First-principles data

Ru4NiAl5 (space group C2/m), +3% uniaxial strain along [010], other dimensions held
functional: HSE06
computed bandgap: 0.0 eV